Relaxed structures from a DFT study of Si on Hf's site near the interface of monoclinic HfO2(001) on amorphous SiO2

They can include metastable forms and reference structures, such as a clean host or a free molecule. Learned potentials proposed many of the starting structures, and made any amorphous part.

A periodic cell (Hf49O178Si40, charge -1, net moment 1 μB), relaxed in r2SCAN:
267
Lattice="11.4649 0 0 0.1224 11.5557 0 0 0 26.6217" pbc="T T T"
O 10.492 1.828 0.111
O 0.524 4.078 0.056
O 2.87 8.643 0.088
O 7.927 8.822 0.109
O 3.449 11.32 0.086
O 1.168 6.725 0.194
O 6.164 4.166 0.313
O 2.774 2.296 0.511
O 9.621 5.297 0.511
O 0.576 9.302 0.516
O 7.447 0.242 0.63
Hf 5.67 11.398 0.707
O 5.445 7.012 0.758
Hf 3.535 6.777 0.952
Hf 9.984 9.008 0.984
Hf 0.777 2.226 1.234
Hf 7.765 4.48 1.266
Hf 9.118 0.778 1.417
Hf 4.732 3.192 1.4
Hf 0.123 5.579 1.588
Hf 2.401 10.094 1.558
O 3.608 4.893 1.738
Hf 6.815 7.977 1.691
O 1.185 0.307 1.773
O 8.312 2.676 1.821
O 5.855 9.72 1.892
O 10.619 7.344 2
O 5.471 1.435 2.368
O 10.126 10.679 2.403
O 0.905 3.769 2.541
O 7.742 6.157 2.476
O 3.287 8.347 2.564
O 10.811 1.738 2.749
O 8.608 8.662 2.726
O 6.293 4.006 2.836
O 1.673 6.269 2.807
O 3.86 10.962 2.769
O 3.545 2.852 3.228
O 10.315 5.105 3.229
O 8.14 0.551 3.294
O 1.245 9.732 3.275
O 5.887 7.576 3.507
Hf 7.142 2.286 3.713
Hf 2.612 4.616 3.702
Hf 9.486 6.965 3.728
Hf 0.327 11.552 3.672
Hf 4.833 9.346 3.76
Hf 3.971 1.05 4.038
Hf 1.769 7.925 4.139
Hf 8.663 10.292 4.117
Hf 10.852 3.345 4.172
Hf 6.317 5.679 4.199
O 1.933 0.784 4.397
O 8.85 3.022 4.524
O 4.317 5.387 4.469
O 6.648 10.033 4.457
O 11.223 7.546 4.565
O 5.865 1.309 5.048
O 1.305 3.633 5.083
O 8.227 5.923 5.133
O 10.545 10.546 5.056
O 3.644 8.245 5.16
O 11.145 1.462 5.35
O 4.368 10.725 5.344
O 6.6 3.779 5.402
O 2.056 6.07 5.402
O 8.948 8.383 5.374
O 3.592 2.039 5.897
O 1.356 8.961 5.921
O 8.272 11.296 5.938
O 10.493 4.362 5.979
O 5.954 6.575 6.065
Hf 1.59 1.728 6.293
Hf 6.268 10.962 6.311
Hf 8.476 4.035 6.384
Hf 3.919 6.344 6.39
Hf 10.844 8.608 6.36
Hf 9.885 0.416 6.747
Hf 5.303 2.752 6.746
Hf 0.775 5.055 6.798
Hf 7.702 7.331 6.817
Hf 3.102 9.643 6.761
O 2.138 11.441 7.038
O 4.347 4.527 7.137
O 6.713 9.117 7.08
O 8.964 2.229 7.169
O 11.305 6.84 7.241
O 6.206 1.036 7.69
O 1.628 3.339 7.672
O 10.87 10.265 7.662
O 8.586 5.627 7.797
O 4.011 7.935 7.774
O 4.777 10.525 7.932
O 0.098 1.265 7.96
O 7.013 3.604 8.016
O 2.415 5.902 8.013
O 9.352 8.183 8.028
O 8.817 0.083 8.548
O 4.264 2.436 8.529
O 2.011 9.295 8.496
O 11.174 4.694 8.686
O 6.69 7.04 8.69
Hf 5.689 8.829 8.94
Hf 1.103 11.086 8.899
Hf 7.867 1.866 8.974
Hf 3.297 4.225 9.025
Hf 10.249 6.509 9.104
Hf 4.693 0.617 9.312
Hf 0.156 2.841 9.355
Hf 9.402 9.815 9.375
Hf 7.124 5.184 9.467
Hf 2.511 7.514 9.472
O 2.705 0.247 9.681
O 7.4 9.564 9.71
O 5.131 4.88 9.823
O 9.604 2.437 9.89
O 0.536 7.132 9.928
O 1.995 3.116 10.207
O 11.283 10.102 10.23
O 6.528 0.875 10.355
O 4.508 7.811 10.396
O 9.016 5.359 10.466
O 5.147 10.275 10.516
O 0.462 0.947 10.552
O 7.292 3.294 10.596
O 2.954 5.729 10.567
O 9.68 7.934 10.697
O 4.225 1.743 11.029
O 2.156 8.807 11.083
O 8.992 10.954 11.138
O 11.245 3.508 11.428
Hf 2.309 1.25 11.539
Hf 4.708 6.009 11.537
O 6.734 6.119 11.451
Hf 9.111 3.535 11.646
Hf 7.071 10.463 11.612
Hf 0.182 8.271 11.735
Hf 3.891 9.469 11.9
Hf 10.762 11.53 11.864
Hf 5.938 2.171 11.99
Si 1.067 4.245 12.134
Hf 8.432 7.018 12.29
O 7.568 8.741 12.329
O 3.035 11.147 12.307
O 4.85 3.984 12.511
O 9.616 1.629 12.847
O 2.286 3.157 12.774
O 11.036 9.844 12.753
O 7.25 0.566 12.926
O 1.434 7.303 12.991
O 4.072 7.668 12.989
O 7.549 3.012 13.107
O 9.358 4.833 13.135
O 10.461 7 13.05
O 5.489 10.323 13.121
O 0.727 0.714 13.165
O 4.872 1.372 13.537
Si 3.573 3.886 13.522
O 0.493 4.774 13.567
O 3.251 5.475 13.618
Si 8.219 1.641 13.688
Si 2.769 7.029 13.762
Si 10.587 5.577 13.882
Si 5.215 11.486 14.239
O 8.132 6.909 14.307
O 1.664 9.913 14.345
Si 0.91 11.378 14.506
O 3.764 3.297 14.976
O 3.995 10.913 15.126
O 10.876 11.096 15.12
O 8.178 1.648 15.315
O 2.552 7.561 15.287
O 6.194 0.095 15.427
O 9.025 9.134 15.448
O 10.544 5.427 15.498
Si 1.671 8.889 15.617
O 1.647 0.547 15.7
Si 8.286 7.689 15.686
O 0.104 8.657 15.938
Si 10.395 9.793 15.974
Si 6.845 1.316 16.232
Si 2.973 11.187 16.32
O 5.904 2.654 16.373
Si 4.523 3.514 16.381
O 6.833 7.891 16.351
O 4.683 5.12 16.569
O 2.378 9.745 16.815
O 9.096 6.93 16.909
Si 10.323 5.895 17.03
O 3.49 3.026 17.518
O 10.188 10.284 17.489
O 3.541 0.393 17.559
O 0.209 6.607 17.568
O 4.624 7.664 17.565
O 7.164 0.787 17.733
Si 6.124 8.292 17.725
Si 4.232 6.101 17.792
O 6.324 9.877 17.883
O 2.668 5.987 18.122
O 10.059 4.724 18.173
Si 3.117 1.724 18.381
O 1.539 1.658 18.698
Si 7.017 11.07 18.725
Si 1.254 6.382 18.769
O 5.084 5.548 19.056
O 6.69 7.634 19.115
Si 10.055 10.571 19.055
O 10.743 0.363 19.418
O 8.462 10.687 19.385
Si 10.737 4.394 19.643
O 1.385 7.725 19.641
O 4.013 1.787 19.712
O 0.685 5.189 19.706
Si 0.388 1.458 19.823
O 11.034 2.838 19.918
Si 6.156 6.355 19.947
O 10.764 9.374 19.9
O 5.921 11.36 19.88
O 7.397 5.399 20.286
Si 0.747 8.927 20.486
O 1.822 10.152 20.454
Si 4.829 0.801 20.692
O 9.815 4.853 20.899
O 1.155 1.019 21.207
O 5.397 6.742 21.341
O 5.884 1.685 21.528
Si 8.347 5.008 21.53
O 3.665 0.033 21.561
Si 2.185 11.265 21.59
O 5.218 4.151 21.963
O 0.561 8.491 22.042
O 7.766 3.603 22.162
Si 6.269 2.988 22.38
Si 5.019 5.672 22.496
O 8.309 6.218 22.636
O 1.706 10.626 23.026
O 3.541 5.806 23.078
Si 0.742 9.341 23.407
O 6.009 5.854 23.763
O 6.077 2.476 23.914
Si 7.402 6.619 23.942
O 10.763 9.809 23.941
O 7.109 8.175 24.237
O 10.121 0.696 24.336
O 11.236 2.978 24.42
O 1.719 4.663 24.368
O 8.269 10.41 24.505
O 3.537 1.44 24.592
Si 3.228 5.177 24.552
O 1.329 8.411 24.592
O 10.719 5.498 24.752
Si 9.799 10.759 24.808
Si 4.819 2.435 24.912
O 4.163 3.901 24.928
Si 0.337 4.352 25.069
Si 11.09 1.603 25.212
O 8.15 6.021 25.251
Si 7.262 9.408 25.302
O 1.127 1.054 25.658
O 3.454 6.239 25.69
O 5.931 10.194 25.724
Si 9.678 6.211 25.761
Si 2.759 1.091 25.978
O 10.131 7.721 25.996
Si 1.371 8.214 26.193
O 5.222 1.834 26.381
O 9.969 10.754 26.423

A periodic cell (Hf49O178Si40, charge -2), relaxed in r2SCAN:
267
Lattice="11.4649 0 0 0.1224 11.5557 0 0 0 26.6217" pbc="T T T"
O 10.505 1.831 0.118
O 0.532 4.083 0.062
O 2.874 8.648 0.094
O 7.931 8.819 0.107
O 3.46 11.326 0.084
O 1.163 6.732 0.189
O 6.185 4.172 0.315
O 2.781 2.302 0.51
O 9.626 5.306 0.502
O 0.58 9.311 0.521
O 7.456 0.243 0.635
Hf 5.678 11.403 0.722
O 5.44 7.016 0.773
Hf 3.529 6.781 0.977
Hf 9.989 9.014 0.993
Hf 0.787 2.23 1.246
Hf 7.781 4.483 1.277
Hf 9.125 0.781 1.429
Hf 4.751 3.197 1.409
Hf 0.13 5.584 1.595
Hf 2.411 10.101 1.565
O 3.619 4.89 1.737
Hf 6.819 7.977 1.699
O 1.197 0.314 1.775
O 8.327 2.678 1.823
O 5.864 9.723 1.892
O 10.624 7.348 1.997
O 5.482 1.436 2.365
O 10.136 10.681 2.403
O 0.914 3.776 2.545
O 7.751 6.161 2.478
O 3.298 8.354 2.566
O 8.616 8.667 2.724
O 10.822 1.74 2.756
O 6.303 4.006 2.838
O 1.695 6.275 2.79
O 3.872 10.968 2.766
O 3.56 2.857 3.233
O 10.323 5.109 3.227
O 8.153 0.557 3.299
O 1.256 9.738 3.273
O 5.901 7.583 3.513
Hf 0.219 0.004 3.687
Hf 7.151 2.29 3.727
Hf 2.619 4.617 3.71
Hf 9.491 6.972 3.735
Hf 4.845 9.354 3.768
Hf 3.975 1.053 4.054
Hf 1.779 7.929 4.145
Hf 8.676 10.296 4.129
Hf 10.86 3.35 4.186
Hf 6.325 5.681 4.21
O 1.941 0.792 4.402
O 8.859 3.027 4.525
O 4.325 5.393 4.461
O 6.66 10.043 4.453
O 11.232 7.547 4.559
O 5.876 1.313 5.048
O 1.313 3.637 5.082
O 8.239 5.928 5.134
O 10.559 10.555 5.054
O 3.652 8.252 5.156
O 4.379 10.733 5.34
O 11.156 1.473 5.359
O 6.612 3.784 5.403
O 2.062 6.071 5.391
O 8.959 8.389 5.366
O 3.601 2.035 5.905
O 1.361 8.964 5.909
O 8.289 11.292 5.946
O 10.5 4.361 5.987
O 5.961 6.569 6.066
Hf 1.593 1.746 6.323
Hf 6.281 10.961 6.321
Hf 8.482 4.037 6.4
Hf 3.922 6.34 6.396
Hf 10.851 8.611 6.365
Hf 9.901 0.433 6.768
Hf 5.314 2.754 6.76
Hf 0.784 5.057 6.816
Hf 7.711 7.328 6.827
Hf 3.105 9.647 6.765
O 2.138 11.446 7.031
O 4.353 4.524 7.129
O 6.715 9.108 7.067
O 8.962 2.233 7.169
O 11.306 6.84 7.237
O 6.223 1.028 7.687
O 1.657 3.365 7.661
O 10.877 10.27 7.655
O 8.596 5.623 7.801
O 4.019 7.937 7.762
O 4.786 10.517 7.921
O 0.116 1.299 7.987
O 7.016 3.604 8.022
O 2.423 5.913 7.996
O 9.355 8.184 8.009
O 4.297 2.435 8.536
O 2.003 9.288 8.469
O 8.837 0.097 8.556
O 11.208 4.699 8.723
O 6.699 7.035 8.688
Hf 5.683 8.816 8.941
Hf 1.115 11.095 8.902
Hf 7.878 1.876 8.996
Hf 3.284 4.213 9.033
Hf 10.25 6.504 9.113
Hf 4.708 0.609 9.314
Hf 9.396 9.81 9.367
Hf 0.187 2.865 9.484
Hf 7.111 5.176 9.496
Hf 2.509 7.513 9.471
O 2.733 0.215 9.668
O 7.394 9.569 9.682
O 5.119 4.877 9.819
O 9.611 2.454 9.902
O 0.53 7.149 9.918
O 2.077 3.01 10.153
O 11.28 10.088 10.217
O 6.552 0.869 10.351
O 4.496 7.797 10.38
O 0.482 0.912 10.539
O 9.015 5.362 10.473
O 5.155 10.264 10.507
O 7.301 3.292 10.609
O 2.92 5.721 10.552
O 9.661 7.937 10.667
O 4.262 1.694 11.038
O 2.157 8.845 11.042
O 8.982 10.928 11.122
Hf 2.323 1.272 11.533
Hf 4.661 5.99 11.544
O 6.707 6.105 11.454
O 11.259 3.361 11.604
Hf 7.063 10.464 11.599
Hf 9.161 3.541 11.678
Hf 0.168 8.313 11.706
Hf 10.752 11.528 11.841
Hf 3.882 9.481 11.893
Hf 5.949 2.177 11.996
Hf 8.414 7.013 12.277
O 7.543 8.731 12.299
O 3.075 11.166 12.318
O 4.818 3.951 12.466
O 9.585 1.541 12.833
O 2.271 3.034 12.848
O 11.004 9.857 12.751
O 7.227 0.562 12.929
O 1.432 7.422 12.982
O 4.065 7.685 12.976
O 0.742 0.63 13.117
O 7.591 3.013 13.122
O 9.408 4.918 13.113
O 10.424 7.133 13.061
O 5.498 10.324 13.117
Si 0.455 3.354 13.287
O 0.59 5.027 13.391
Si 3.521 3.874 13.465
O 3.266 5.489 13.499
O 4.893 1.391 13.571
Si 8.215 1.616 13.693
Si 2.751 7.026 13.719
Si 10.655 5.698 13.824
Si 5.218 11.485 14.233
O 8.065 6.907 14.289
O 1.667 9.892 14.334
Si 0.903 11.35 14.49
O 3.784 3.392 14.956
O 4 10.895 15.117
O 10.877 11.072 15.125
O 8.172 1.625 15.32
O 2.545 7.516 15.268
O 6.184 0.077 15.443
O 10.61 5.526 15.45
O 9.017 9.107 15.441
Si 1.671 8.852 15.589
O 1.642 0.522 15.682
Si 8.249 7.673 15.666
O 0.101 8.624 15.908
Si 10.393 9.759 15.955
Si 6.834 1.309 16.228
O 6.808 7.907 16.35
Si 2.964 11.157 16.298
O 5.899 2.653 16.368
Si 4.528 3.531 16.362
O 4.711 5.128 16.617
O 2.374 9.71 16.793
O 9.043 6.888 16.887
Si 10.318 5.909 16.988
O 3.481 3.011 17.479
O 10.188 10.227 17.482
O 3.516 0.365 17.55
O 0.148 6.66 17.608
O 4.598 7.677 17.573
O 7.153 0.793 17.739
Si 6.1 8.302 17.723
Si 4.2 6.116 17.802
O 6.3 9.884 17.894
O 10.071 4.702 18.108
O 2.626 5.999 18.08
Si 3.107 1.714 18.344
O 1.531 1.665 18.678
Si 7.011 11.074 18.724
Si 1.227 6.387 18.764
Si 10.053 10.549 19.037
O 5 5.59 19.113
O 6.665 7.64 19.113
O 10.743 0.347 19.381
O 8.46 10.678 19.372
Si 10.72 4.382 19.59
O 4.007 1.783 19.677
O 0.671 5.171 19.681
O 1.386 7.707 19.67
Si 0.375 1.453 19.79
O 11.007 2.826 19.886
O 10.759 9.367 19.909
O 5.93 11.367 19.894
Si 6.121 6.376 19.958
O 7.354 5.398 20.269
Si 0.743 8.921 20.493
O 1.818 10.145 20.45
Si 4.817 0.812 20.675
O 9.783 4.853 20.835
O 1.135 1.017 21.181
O 5.407 6.776 21.373
O 3.651 0.047 21.544
O 5.854 1.711 21.518
Si 8.328 5.012 21.495
Si 2.173 11.272 21.575
O 5.21 4.176 21.973
O 7.756 3.609 22.139
O 0.56 8.496 22.052
Si 6.257 3.003 22.374
Si 5.022 5.695 22.517
O 8.304 6.223 22.603
O 1.7 10.641 23.016
O 3.546 5.831 23.101
Si 0.742 9.354 23.412
O 6.022 5.863 23.776
O 6.081 2.484 23.907
Si 7.418 6.63 23.926
O 10.762 9.822 23.94
O 7.124 8.186 24.225
O 10.125 0.706 24.342
O 11.24 2.985 24.428
O 1.735 4.652 24.373
O 8.272 10.421 24.508
O 3.546 1.453 24.594
Si 3.236 5.185 24.57
O 1.337 8.432 24.596
O 10.744 5.511 24.751
Si 9.801 10.768 24.814
Si 4.83 2.443 24.916
O 4.182 3.913 24.93
Si 0.349 4.356 25.076
Si 11.099 1.609 25.22
O 8.178 6.03 25.222
Si 7.267 9.413 25.304
O 1.137 1.054 25.65
O 3.452 6.243 25.709
O 5.937 10.198 25.726
Si 9.696 6.224 25.756
Si 2.767 1.098 25.98
O 10.142 7.735 25.99
Si 1.374 8.223 26.199
O 5.235 1.843 26.381
O 9.975 10.759 26.426

A periodic cell (Hf49O178Si40), relaxed in r2SCAN:
267
Lattice="11.4649 0 0 0.1224 11.5557 0 0 0 26.6217" pbc="T T T"
O 10.501 1.827 0.134
O 0.537 4.081 0.083
O 2.873 8.651 0.093
O 7.928 8.806 0.107
O 3.451 11.329 0.1
O 1.184 6.732 0.228
O 6.161 4.17 0.33
O 2.787 2.304 0.522
O 9.62 5.302 0.516
O 0.577 9.304 0.527
O 7.454 0.237 0.637
Hf 5.683 11.388 0.667
O 5.449 7.012 0.758
Hf 3.538 6.779 0.94
Hf 9.981 9.011 0.987
Hf 0.784 2.232 1.253
Hf 7.763 4.488 1.277
Hf 9.119 0.785 1.428
Hf 4.72 3.194 1.4
Hf 0.116 5.584 1.605
Hf 2.392 10.097 1.563
Hf 6.803 7.992 1.692
O 1.182 0.314 1.797
O 8.301 2.68 1.836
O 3.597 4.906 1.763
O 5.826 9.729 1.893
O 10.613 7.351 2.021
O 5.454 1.445 2.379
O 10.117 10.687 2.421
O 7.73 6.169 2.487
O 0.89 3.773 2.574
O 3.265 8.346 2.577
O 8.594 8.674 2.734
O 10.805 1.744 2.772
O 3.827 10.962 2.804
O 6.281 4.018 2.85
O 1.642 6.266 2.855
O 3.516 2.854 3.234
O 10.296 5.11 3.247
O 8.127 0.56 3.306
O 1.224 9.733 3.286
O 5.867 7.584 3.512
Hf 7.12 2.29 3.713
Hf 2.597 4.621 3.721
Hf 9.469 6.973 3.731
Hf 0.312 11.553 3.684
Hf 4.809 9.352 3.765
Hf 3.949 1.057 4.039
Hf 1.744 7.935 4.15
Hf 8.642 10.301 4.119
Hf 10.834 3.353 4.189
Hf 6.297 5.691 4.198
O 1.91 0.786 4.435
O 8.829 3.038 4.538
O 4.296 5.397 4.495
O 6.622 10.049 4.464
O 11.201 7.555 4.594
O 5.835 1.321 5.061
O 1.287 3.642 5.135
O 8.201 5.933 5.145
O 10.517 10.555 5.078
O 3.619 8.253 5.179
O 11.123 1.473 5.38
O 6.568 3.789 5.415
O 2.032 6.079 5.45
O 8.921 8.395 5.384
O 4.341 10.729 5.369
O 3.561 2.07 5.902
O 1.333 8.992 5.938
O 8.239 11.309 5.948
O 10.474 4.376 6.006
O 5.931 6.589 6.078
Hf 1.57 1.742 6.31
Hf 6.239 10.977 6.311
Hf 8.447 4.053 6.384
Hf 3.901 6.374 6.396
Hf 10.819 8.627 6.368
Hf 5.266 2.774 6.742
Hf 9.846 0.428 6.753
Hf 0.75 5.059 6.832
Hf 7.678 7.352 6.816
Hf 3.076 9.656 6.776
O 6.67 9.129 7.083
O 2.136 11.472 7.094
O 8.922 2.246 7.178
O 4.314 4.552 7.168
O 11.3 6.856 7.274
O 6.151 1.067 7.704
O 10.843 10.285 7.689
O 1.601 3.329 7.772
O 8.558 5.647 7.813
O 3.98 7.958 7.798
O 0.047 1.268 7.99
O 6.97 3.627 8.019
O 9.327 8.209 8.025
O 4.749 10.55 7.959
O 2.399 5.913 8.068
O 4.178 2.453 8.537
O 1.973 9.305 8.523
O 8.774 0.113 8.556
O 11.111 4.7 8.712
O 6.673 7.069 8.709
Hf 5.672 8.858 8.948
Hf 1.079 11.103 8.921
Hf 7.793 1.879 8.961
Hf 3.295 4.279 9.029
Hf 10.228 6.552 9.114
Hf 4.643 0.641 9.317
Hf 11.486 2.834 9.348
Hf 9.38 9.841 9.384
Hf 7.114 5.207 9.456
Hf 2.482 7.54 9.501
O 7.369 9.64 9.689
O 2.69 0.221 9.763
O 5.092 4.921 9.809
O 9.523 2.467 9.871
O 0.515 7.138 9.982
O 11.268 10.147 10.262
O 6.438 0.916 10.378
O 1.79 3.489 10.41
O 4.498 7.817 10.419
O 8.997 5.388 10.487
O 5.114 10.281 10.549
O 0.503 0.986 10.586
O 7.225 3.322 10.601
O 2.902 5.747 10.671
O 9.654 8.001 10.662
O 4.128 1.853 11.021
O 2.169 8.805 11.112
O 8.965 11.001 11.149
O 11.143 3.334 11.444
O 6.723 6.115 11.433
Hf 4.71 6.016 11.544
Hf 7.036 10.52 11.605
Hf 2.348 1.101 11.655
Hf 9.047 3.551 11.663
Hf 0.186 8.349 11.765
Hf 10.611 0.026 11.885
Si 1.11 3.939 11.878
Hf 3.937 9.372 11.948
Hf 5.861 2.228 12.008
Hf 8.398 7.067 12.237
O 7.498 8.764 12.258
O 3.019 11.025 12.387
O 4.736 4.079 12.595
O 2.241 3.129 12.825
O 0.665 5.126 12.837
O 10.995 9.905 12.778
O 7.171 0.64 12.919
O 9.551 1.646 12.86
O 10.428 7.075 12.98
O 4.062 7.54 13.021
O 7.495 3.071 13.12
O 9.516 4.78 13.136
O 0.715 0.726 13.21
O 1.415 7.513 13.154
O 5.483 10.305 13.156
O 4.76 1.336 13.468
Si 3.473 3.937 13.632
Si 10.79 5.624 13.648
Si 8.159 1.686 13.703
O 3.018 5.449 13.909
Si 2.728 7.044 13.881
O 8.052 6.894 14.2
Si 5.174 11.492 14.245
O 1.63 9.971 14.428
Si 0.877 11.419 14.584
O 3.747 3.219 15.015
O 3.965 10.926 15.139
O 11.012 5.385 15.248
O 10.847 11.122 15.194
O 8.152 1.685 15.321
O 6.153 0.17 15.412
O 2.618 7.661 15.384
O 9.092 9.043 15.363
Si 8.362 7.594 15.6
O 1.639 0.62 15.738
Si 1.689 8.957 15.705
O 0.132 8.698 16.039
Si 10.376 9.777 15.999
Si 6.825 1.357 16.253
O 5.909 2.705 16.396
Si 4.519 3.547 16.401
O 7.005 7.792 16.431
Si 2.976 11.261 16.352
O 4.669 5.161 16.493
O 9.278 6.697 16.615
Si 10.57 5.766 16.799
O 2.38 9.84 16.893
O 0.353 6.55 17.448
O 3.617 0.493 17.528
O 4.721 7.699 17.517
O 10.024 10.217 17.501
O 3.516 3.114 17.584
O 7.158 0.812 17.739
Si 4.297 6.145 17.743
Si 6.229 8.29 17.734
O 6.436 9.877 17.836
O 10.257 4.604 17.951
O 2.76 6.055 18.163
Si 3.161 1.779 18.406
O 1.585 1.652 18.688
Si 1.304 6.377 18.735
Si 7.029 11.088 18.729
O 5.178 5.551 18.962
Si 10.028 10.573 19.063
O 6.728 7.669 19.163
O 10.79 0.341 19.321
Si 10.79 4.352 19.508
O 8.456 10.765 19.453
O 0.726 5.161 19.632
O 1.316 7.718 19.614
O 4.038 1.815 19.747
Si 0.413 1.432 19.785
O 5.879 11.334 19.839
O 11.056 2.808 19.866
Si 6.18 6.353 19.928
O 10.736 9.388 19.92
O 7.396 5.377 20.263
Si 0.72 8.917 20.488
O 1.819 10.12 20.453
Si 4.836 0.784 20.698
O 9.812 4.838 20.719
O 1.147 0.988 21.184
O 5.374 6.701 21.302
O 5.922 1.631 21.537
Si 8.39 4.973 21.461
O 3.661 0.018 21.553
Si 2.184 11.241 21.58
O 5.249 4.107 21.949
O 0.547 8.478 22.047
O 7.809 3.57 22.113
Si 6.313 2.953 22.362
Si 5.042 5.631 22.471
O 8.376 6.174 22.587
O 1.708 10.611 23.022
O 3.573 5.763 23.079
Si 0.743 9.329 23.409
O 6.06 5.838 23.712
O 6.111 2.464 23.908
Si 7.459 6.593 23.887
O 10.773 9.809 23.958
O 7.165 8.15 24.206
O 10.129 0.698 24.354
O 11.223 2.99 24.448
O 1.76 4.608 24.393
O 8.28 10.408 24.512
O 3.556 1.446 24.6
Si 3.261 5.154 24.556
O 1.328 8.4 24.6
O 10.781 5.524 24.775
Si 9.807 10.76 24.817
Si 4.854 2.427 24.907
O 4.215 3.899 24.952
Si 0.364 4.349 25.09
Si 11.094 1.61 25.229
O 8.193 5.998 25.206
Si 7.281 9.379 25.28
O 1.136 1.072 25.675
O 3.459 6.231 25.687
O 5.946 10.164 25.71
Si 9.7 6.21 25.759
Si 2.77 1.103 25.983
O 10.142 7.721 26.013
Si 1.372 8.215 26.201
O 5.245 1.825 26.383
O 9.97 10.755 26.437
